crystal; method; magnetic moment per atom [μB per atom]
L12 Fe3Ga; SCAN; 1.82